PBEsol gives ordered Zr0.5Ti0.5N (space group P2/m, monoclinic) a near-Fermi-level density of states (DOS, window half-width ≈ 0.4 eV) of 0.374 states/eV per atom.
PET-OMAD-S (machine-learned potential) predicts that PbSi4Ge5 (space group I-4m2) has a B0 of 67 GPa.